Calculated properties

Compound & Space group & Theory & Bulk elastic modulus [GPa] \\
\hline
Re$_3$Ga & Fm-3m & HISS & 351 \\